{"formula": "selenium vacancy near the interface of amorphous Al₂O₃ on monolayer WSe₂", "case": "1L-WSe₂ side of interface 1, defect-interface separation 1.6 Å", "xc": "TASK", "remark": "one site in one model; includes a wider rearrangement of the stack; the same calculation in HSE06 missed its lab check", "Fermi level at the 0/-1 charge-state crossover, relative to the monolayer WSe₂ VBM [eV]": 1.22}
{"formula": "initially bare Cu(111) after adding 9.1 Cl per nm²", "case": "one impact of a neutral 15 eV Ar atom, incidence: normal, impact parameters: 0.84 Å (Cl, 1.6 Å above origin) and 0.17 Å (Cu, 0.4 Å below origin), slab temperature: 0 K, depth origin: topmost host atom, positive downward", "xc": "r²SCAN molecular dynamics", "remark": "the total energy wasn't well conserved; one trajectory, not a mean", "kinetic energy of the impinging particle at a simulation time of 1.3 fs [eV]": 15.01, "kinetic energy of the impinging particle at a simulation time of 8.9 fs [eV]": 14.92, "kinetic energy of the impinging particle at a simulation time of 16.6 fs [eV]": 14.10, "kinetic energy of the impinging particle at a simulation time of 24.9 fs [eV]": 9.85, "kinetic energy of the impinging particle at a simulation time of 31.1 fs [eV]": 5.63, "kinetic energy of the impinging particle at a simulation time of 38.7 fs [eV]": 3.71}
{"formula": "reaction SiH2Cl2* → SiHCl2* + H* on Si-terminated PtSi(011) (axes b < a < c) precovered with 3.8 CH2CHCH2 per nm²", "case": "periodic surface cell of 1.58 square nanometres", "xc": "harmonic transition-state theory on RPBE//rev-vdW-DF2", "log10 of the backward rate constant in site⁻¹ s⁻¹ at 300 °C and unit coverages": -3.8, "log10 of the reactive uptake coefficient at 300 °C, excluding site blocking by the layer": -18.3}
{"formula": "GaN", "case": "(Be_Ga–Fᵢ) defect complex, charge 0, C1 symmetry, local vibrational mode: the 2nd highest of 5", "xc": "RPBE at r²SCAN's lattice", "remark": "may lie within the host's longitudinal optical band", "mode frequency (harmonic) [1/cm]": 770}